First-principles data

formula	space group	case	theory	remark	Eb to the dislocation (Eb > 0 attractive), EF − E_VBM = 0.21 eV [eV]	Eb to the dislocation (Eb > 0 attractive), EF − E_VBM = 0.54 eV [eV]
Si	Fd-3m	Pb on Si's site at the Lomer edge dislocation, Burgers vector 1/2⟨110⟩, line along ⟨110⟩, glide plane (001), core structure: 5/7 ring, one defect per 15.4 Å of line	r²SCAN	this method missed its lab check; the crystal between the cell's cores is strongly sheared	1.25	1.25